First-principles data

Compound & System & Method & Remark & Result \\
\hline
free-standing (111) slab of polar orthorhombic (Pca21) ZrO$_2$ with 10 cation layers & polar direction c, 46 Å² surface cell with 1 H⁺ attached to the negative face and 1 OH⁻ to the positive face & r²SCAN+rVV10 & not checked against measurements & average cation–OH bond length for 2-fold coordinated OH on the negative polar surface 2.22 angstrom; ⟨q$_{Bader}$⟩ for OH coordinated by 2 cations on the negative polar face -0.71 e \\
a free-standing (111) film of 5 cation layers cut from non-polar orthorhombic (Pbcn) HfO2 & indexed on a 4.9 × 5.7 × 5.2 Å cell, with 2 H2O taken up on each face per 48 Å² cell & r²SCAN+rVV10 & not checked against measurements & avg. M–OH bond length (surface OH, bound to 2 cations) 2.13 angstrom; mean Bader charge of surface μ_2-OH -0.67 e; mean cation–H$_2$O bond distance for 1-fold coordinated H$_2$O at the surface 2.21 angstrom; mean Bader charge q$_B$ of surface H$_2$O ligands bound to 1 metal centre 0.01 e \\